DFT results

| crystal | system | functional | remark | core-level Ru 3d5/2 binding energy (from the Fermi level, calibrated to one measured line) [eV] | core-level Ru 3d5/2 binding-energy shift (relative to the substrate's own line) [eV] | initial-state part of the Ru 3d5/2 shift (relative to the substrate's own line) [eV] | final-state (screening) part of the Ru 3d5/2 shift (relative to the substrate's own line) [eV] |
|---|---|---|---|---|---|---|---|
| pristine ruthenium (0001) substrate | surface Ru atom (bonded to 9 Ru, and to O of the adsorbate; level with the adsorbate-free surface's top heavy atom) beside intact adsorbed BuPO3H2, coverage 0.63 per nm² | r²SCAN ΔSCF on r²SCAN+rVV10 geometries | its lab check passed, but had no case like this | 279.86 | -0.14 | -0.06 | -0.08 |